DFT results

lanthanum oxide in P-3m1, cleavage on the (0001) plane, A-type structure, cut between atomic planes 1.79 Å apart, with O outermost on both sides by r2SCAN (remark: on a k-mesh that may miss the band edges) → calculated band gap at a rigid opening of 0.15 Å 4.31 eV, calculated band gap at a rigid opening of 0.3 Å 4.29 eV, calculated band gap at a rigid opening of 0.45 Å 4.28 eV, calculated band gap at a rigid opening of 0.6 Å 4.28 eV, calculated band gap at a rigid opening of 0.8 Å 4.27 eV, calculated band gap at a rigid opening of 1.05 Å 4.27 eV
amorphous HfO$_{2}$ surface bearing 6.7 OH groups per nm², reaction Hf(NMe2)4 → HfC8H24N4(H)* (in which the surface's O-H bond parts, with what it took from the surface in brackets; Hf(NMe2)4 = tetrakis(dimethylamido)hafnium) at a full inhibitor layer of 3-hexyne (bound by hexyne + H* → C6H11*; 2.5 per nm²), supercell area 1.19 nm², p$_{gas}$ = 10 Pa by transition-state theory on r2SCAN+rVV10 (remark: not checked against measurements; one patch of a glass that a learned potential made; with estimated vibrations) → log10 of the prefactor of the reaction from the adsorbed state in s⁻¹ at 250 °C 10.4, common logarithm of the forward reaction rate coefficient (per second, from the adsorbed state) at 250 °C 1.4
the reaction BHCl2* → BHCl* + Cl* on Mo(110) by RPBE//rev-vdW-DF2 → forward barrier E$_{a}$,fwd, referenced to the adsorbed reactant 0.09 eV, saddle-point energy with respect to the gaseous reactant -1.34 eV
amorphous SiO$_{2}$ surface bearing 4.1 OH groups per nm², reaction [C5H9O2]* + Ru(EtCp)2 → EtCp* + [C5H9O2]Ru(EtCp) (Ru(EtCp)2 = bis(ethylcyclopentadienyl)ruthenium) at a full inhibitor layer of pivalic acid (bound by tBuCOOH + OH* → C5H9O2* + H2O; 2.8 per nm²), supercell area 1.45 nm², p$_{gas}$ = 10 Pa by transition-state theory on HSE06-D3(BJ)//r2SCAN+rVV10 (remark: not checked against measurements; from a constrained structure, not a true saddle; one patch of a glass that a learned potential made; the slab has a lower form; with estimated vibrations) → common logarithm of the forward reaction rate coefficient (per second, from the adsorbed state) at 250 °C -37.3
underdense amorphous InGaZnO$_{4}$ of density 4.75 g/cm³, In atom (bonded to 5 O at 2.05 to 2.24 Å), no defects, quench #5 by HSE06 on r2SCAN geometries (remark: such values missed their lab check, which had only other elements; a learned potential made the glass; the sign means little, as η is near 1) → ¹¹⁵In quadrupolar coupling constant C_Q 242 MHz
W_6 on TiN(111):O, with O in all sites of the next N layer, energetically preferred flat adsorption geometry by r2SCAN+rVV10 (remark: an idealized termination) → shortest W-W distance in the cluster 2.27 Å, nearest-neighbour distance to surface O 1.99 Å, sum of the Bader charges of the cluster atoms 2.86 e, Hirshfeld-partitioned net spin moment on the supported cluster 0.1 Bohr magnetons, E$_{adh}$ (vs. isolated cluster at its as-adsorbed geometry, positive if bound) 9.99 eV
clean Cu(111) surface, reaction HfCl4 → HfCl3* + Cl* at a full inhibitor layer of pyridine (bound by pyridine → C5H4N* + ½ H2; 4.7 per nm²), less one molecule per cell,, 1.48 nm² periodic slab model by rev-vdW-DF2//r2SCAN+rVV10 (remark: not checked against measurements; the inhibitors move aside, over an unknown barrier) → final-state energy with products adsorbed, relative to reactants at infinite separation -0.34 eV
amorphous oxide with a metal composition of In:Ga:Zn = 2:3:1, O atom (bonded to 1 In, 1 Ga and 1 Zn at 1.83 to 2.13 Å), no defects, quench #1 by HSE06 on r2SCAN geometries (remark: such values missed their lab check; a learned potential made the glass) → nuclear quadrupole coupling constant C_Q of ¹⁷O 4.29 MHz